Computed values

Q: What does r2SCAN give for a Si dangling bond (backed by three Si, a centre of the Pb family) near the interface of Si(110)/SiO₂ system (0.9 Å into the Si from interface 1, total charge 0, reaction: Si• + HF → Si-F + H) (remark: one path at one site in one model; not checked against measurements)?
A: The reaction energy ΔEr with non-interacting reactants and non-interacting products is 0.25 eV.